r2SCAN+rVV10 with HSE06 band edges gives a BaSnO3(110) (Pm-3m)/Bi2MgO6(110) (P4_2/mnm) stack a valence offset (film less substrate) of -0.000877 eV and a conduction offset (film less substrate) of 1.51 eV.
r2SCAN+rVV10 predicts that a film of LaInO3(001) (Pnma) on KErS2(10-14) (R-3m) has a work of separation of 0.961 J/m², a shortest distance across of 2.13 Å and an interface dipole of 0.229 eV.
r2SCAN+rVV10 with HSE06 band edges predicts that Fm-3m NaF(100) on P21/c La2SiO5(010) has a valence offset (film less substrate) of -2.50 eV and a conduction offset (film less substrate) of 0.0960 eV.
r2SCAN+rVV10 gives monolayer TeO2 stacked on monolayer GaS a binding energy of 13.8 meV/Å², a spacing of 3.13 Å and an interface dipole of 0.0142 eV.
HSE06 gives SrCdSbF (P4/nmm) a theoretical least direct gap of 1.38 eV and a theoretical band gap with spin-orbit coupling of 1.16 eV.
r2SCAN+rVV10 with HSE06 band edges gives P4/mcc TaTe4(110) on Fm-3m NaCl(110), fit 2 (remark: this method failed a lab check: a barrier's change between two metals on one substrate) an electron barrier of 2.99 eV and a hole barrier of 3.69 eV.
r2SCAN+rVV10 predicts that Fm-3m Ag(111) on Fm-3m Li3Sb(111), fit 4 (remark: this method failed a lab check: work of separation) has a work of separation of 0.979 J/m².
r2SCAN+rVV10 with HSE06 band edges predicts that R-3 MgTiO3(0001) on P42/mnm GeO2(101) has a valence offset (film less substrate) of 1.64 eV and a conduction offset (film less substrate) of 3.16 eV.
r2SCAN+rVV10 gives a film of NaBr(100) (Fm-3m) on Sb2Se3(100) (Pnma) a work of separation of 0.171 J/m², a shortest distance across of 3.26 Å and an interface dipole of 0.00199 eV.
r2SCAN+rVV10 gives a film of Bi2O2Te(103) (I4/mmm) on PbSe(110) (Fm-3m) a work of separation of 0.616 J/m², a shortest distance across of 2.36 Å and an interface dipole of -0.163 eV.
HSE06 + SOC predicts that In0.875Al0.125As/AlSb on In0.875Al0.125As(001) has an electron barrier from the first layer into the second of 1.12 eV, a hole barrier from the first layer into the second of -0.357 eV, a theoretical first layer's gap of 0.567 eV and a theoretical second layer's gap of 1.33 eV.
r2SCAN+rVV10 predicts that a film of Cr(100) (Im-3m) on LiH(100) (Fm-3m) (remark: this method failed a lab check: work of separation) has a work of separation of 0.843 J/m².